Simulation summary

Calculations on the reaction CH3CH2I* → CH2CH2I* + H* on Ru(0001) precovered with 1.3 COD per nm² (1.59 nm² cell, cod: 1,5-cyclooctadiene) with rev-vdW-DF2 (remark: this method missed its lab check on clean surfaces' barriers; the saddle is mainly another motion than the bond's breaking; a reactant or product has no intact minimum; further bonds break past the saddle) yield an activation energy from the adsorbed reactant of 0.10 eV.